{"compound": "Cu3Sn", "space_group": "#59", "system": "(100) surface, d_slab = 8.7 Å", "method": "DFT (PBEsol)", "work function [eV]": 4.64}
{"compound": "Ga3P2As", "space_group": "#36", "method": "DFT (PBEsol)", "energy of formation [eV per atom]": -0.36}